When B incorporated on the Si sublattice paired with a vacancy on the O sublattice in zircon-type HfSiO4 (charge +2, spin 1/2, about Cs symmetry, nucleus: Si with 4 O at 1.62 to 1.63 Å, 3.34 Å from the atom with the most spin, mean of 2 alike) is calculated with DD-PBE0 on HSE06 geometries, the Voronoi atomic spin population ρ is -0.001 electrons.

We ran r2SCAN ΔSCF on r2SCAN+rVV10 geometries on a C atom (in C5H2F6O2; bonded to O and 2 C, and to Ge of the surface) of reacted hexafluoroacetylacetone (enol) (inserted into a surface Ge-Si bond) on Si0.5Ge0.5(100) slab with one Si-bound OH and one Ge-bound H per dimer, alternating between the two sides of the row (0.82 nm⁻² coverage) (remark: not checked against measurements; one random arrangement of the alloy; other products may be lower) and found that its ΔE_B(C 1s) vs. C bonded to O and 2 C in Hhfac(g) (heavy-neighbor distances 1.23, 1.43 and 1.54 Å) is -3.31 eV, its initial-state part of the C 1s shift (relative to C bonded to O and 2 C in gaseous Hhfac, 1.23, 1.43 and 1.54 Å from its heavy neighbours) is -0.97 eV and its final-state (screening) part of the C 1s shift (relative to C bonded to O and 2 C in gaseous Hhfac, 1.23, 1.43 and 1.54 Å from its heavy neighbours) is -2.34 eV.

When a surface C atom (bonded to 3 C, and to O of the adsorbate; 0.1 Å above the adsorbate-free surface's top heavy atom) beside reacted EtOH (split into C2H5O (on C) and H (on C)) on bare diamond(100), with symmetric dimers (2×1) (coverage 0.99 per nm²) is calculated with HSE06 ΔSCF on r2SCAN+rVV10 geometries (remark: other products may be lower), the binding energy E_b of the carbon 1s level with respect to the vacuum level of the surface without adsorbates (calibrated to one measured line) is 292.04 eV and the XPS chemical shift of C 1s from the substrate component is 1.04 eV.

When Rh incorporated on the N sublattice in molybdenum nitride MoN (Pnma) (chemical-potential range limited by precipitation of the pure elements or by vacancies forming spontaneously, without other compounds as competing phases) is calculated with RPBE on r2SCAN geometries (remark: not checked against measurements; the perfect host can distort, which makes this less sure), the heat of solution of bulk rhodium at the Mo-rich limit is 4.57 eV and the heat of solution of bulk rhodium at the N-rich limit is 5.01 eV.